| formula | space group | system | theory | remark | result |
|---|---|---|---|---|---|
| Al$_5$As$_2$Sb$_3$ | I$\bar{4}$m2 | biaxial ε$_∥$ = -1%, (001) plane | GGA-PBEsol | - | strain energy per atom 1.547 meV per atom; average in-plane stress (σ$_{xx}$ + σ$_{yy}$)/2 (tensile > 0) -0.918 GPa |
| LiO | C2/m | -3.6% uniaxial strain along [010] | GGA-PBEsol | - | strain energy per atom 3.610 meV per atom; σ$_{uniaxial}$ (tensile > 0) -3.253 GPa |
| K$_2$AgSbO$_4$ | I$\bar{4}$ | biaxial ε$_∥$ = -2%, (001) plane | vdW-DF3-opt2 | - | strain energy per atom 3.228 meV per atom; average in-plane stress (σ$_{xx}$ + σ$_{yy}$)/2 (tensile > 0) -1.244 GPa |
| cuprite (dicopper oxide) | - | -3% uniaxial deformation along [110] | PET-OMat-S (machine-learned potential) | - | strain energy per atom -0.867 meV per atom; σ$_{uniaxial}$ (tensile > 0) 0.485 GPa |
| 3R-molybdenum(IV) sulfide | - | +3% uniaxial deformation along [0001] | rev-vdW-DF2 | - | strain energy per atom 1.497 meV per atom; σ$_{uniaxial}$ (tensile > 0) 1.075 GPa |
| SrOs$_2$O$_6$ | P$\bar{3}$1m | biaxial ε$_∥$ = +0.5%, (0001) plane | r²SCAN | - | strain energy per atom 0.619 meV per atom; average in-plane stress (σ$_{xx}$ + σ$_{yy}$)/2 (tensile > 0) 1.373 GPa |
| YSc$_5$WO$_{12}$ | P1 | biaxial ε$_∥$ = -2%, (001) plane | PET-OMAD-S (machine-learned potential) | - | strain energy per atom 8.475 meV per atom; average in-plane stress (σ$_{xx}$ + σ$_{yy}$)/2 (tensile > 0) -5.999 GPa |
| fluorite calcium difluoride | - | biaxially strained by +3% in the (110) plane, cell otherwise fixed | r2SCAN+D3(BJ) | - | strain energy per atom 14.57 meV per atom; average in-plane stress (σ$_{xx}$ + σ$_{yy}$)/2 (tensile > 0) 5.451 GPa |
| CNH$_6$F | R3m | biaxial ε$_∥$ = +1%, (0001) plane | rVV10 | - | strain energy per atom 0.212 meV per atom; average in-plane stress (σ$_{xx}$ + σ$_{yy}$)/2 (tensile > 0) 0.413 GPa |
| Ge$_3$Si$_7$ | Imm2 | +0.5% uniaxial deformation along [010] | r2SCAN+rVV10 | - | strain energy per atom 0.264 meV per atom; σ$_{uniaxial}$ (tensile > 0) 0.816 GPa |
| Hf$_3$SSe$_2$Te$_3$ | P3m1 | biaxial ε$_∥$ = -1.5%, (0001) plane | r2SCAN+D3(BJ) | doubtful | strain energy per atom 4.035 meV per atom |
| germanium(IV) sulfide (GeS$_2$) | Fdd2 | -1.6% uniaxial deformation along [010] | GGA-PBEsol | - | strain energy per atom 1.084 meV per atom; σ$_{uniaxial}$ (tensile > 0) -0.800 GPa |
| Cu$_2$InAlS$_4$ | I$\bar{4}$2m | -4.5% uniaxial deformation along [001] | AM05 | - | strain energy per atom 6.721 meV per atom; σ$_{uniaxial}$ (tensile > 0) -2.312 GPa |
| Sc2FeRuIn2 | Amm2 | +2.4% uniaxial strain along [100] | r2SCAN+rVV10 | - | strain energy per atom 5.302 meV per atom; σ$_{uniaxial}$ (tensile > 0) 4.051 GPa |
| wurtzite aluminium nitride | P6$_3$mc | biaxial ε$_∥$ = -2.4%, (11$\bar{2}$0) plane | GGA-PBEsol | - | strain energy per atom 14.71 meV per atom; average in-plane stress (σ$_{xx}$ + σ$_{yy}$)/2 (tensile > 0) -9.212 GPa |
| sodium cadmium orthophosphate (NaCdPO$_4$) | I$\bar{4}$ | biaxial ε$_∥$ = +1.5%, (100) plane | LDA | - | strain energy per atom 1.444 meV per atom; average in-plane stress (σ$_{xx}$ + σ$_{yy}$)/2 (tensile > 0) 1.037 GPa |